First-principles data

| formula | space group | method | remark | result |
|---|---|---|---|---|
| CaMg<sub>2</sub>Ni<sub>2</sub> | I4/mmm | SCAN | - | electronic DOS in a window of about ±0.2 eV centered on the Fermi energy 0.441 states/eV per atom |
| CaB<sub>2</sub>S<sub>4</sub> | Cccm | DFT-PBEsol | - | shear modulus (VRH average) 33.55 GPa; Hill Young's modulus E<sub>H</sub> 83.11 GPa; ν<sub>H</sub> 0.239; v<sub>L</sub> (polycrystal) 6.139 km/s; isotropic aggregate V<sub>S</sub> 3.597 km/s |
| CsKSbH | P3m1 | DFT-HSE06 | without LO-TO splitting | highest-frequency Γ mode without LO–TO splitting 1723 cm-1 |
| TiPtAu | P4/nmm | DFT-HSE06 | - | lowest Γ-point phonon frequency excluding acoustic modes (imaginary reported as negative) 65.97 cm-1 |